| formula | system | functional | remark | result |
|---|---|---|---|---|
| the gas-phase reaction BaEt2 → BaHEt + C2H4 | - | CCSD(T)//PBE0-D3(BJ) | not checked against measurements | reaction enthalpy at 298 K 93.7 kJ/mol |
| amorphous Si₃N₄ with surface densities of 4.3 NH₂ and 4.3 NH per nm² | benzaldehyde adsorbed, lateral cell area: 1.16 nm² | transition-state theory on ωB97M-V//r²SCAN+rVV10 | not checked against measurements; one patch of a glass that a learned potential made; the slab has a lower form | Arrhenius activation energy of molecular desorption (250 °C) 0.73 eV; log10 of the rate constant of molecular desorption in s⁻¹ (150 °C) 8.5; log10 of the rate constant of molecular desorption in s⁻¹ (250 °C) 10.2; log10 of the rate constant of molecular desorption in s⁻¹ (350 °C) 11.3; log10 of the rate constant of molecular desorption in s⁻¹ (450 °C) 12.1 |
| O-deficient monoclinic HfO₂ (P21/c) with 4.69% of O sites vacant and uncompensated | Hf₃₂O₆₁ supercell, zero stress | r²SCAN+rVV10 | - | effective coordination number of Hf 6.4; mean bond length of Hf 2.123 Å; effective coordination number of O 3.4; mean bond length of O 2.124 Å |
| pristine (1̄11) facet of monoclinic-phase ZrO₂ | ordered monolayer of the amine C4H11N (R-NH2 → RNH2*, R = butyl), molecular coverage 2.25 nm⁻², 1 per periodic cell | BEEF-vdW on rev-vdW-DF2 geometries | not checked against measurements | reaction energy per molecule (from the uncoated surface and the gas, negative if favourable) -1.18 eV |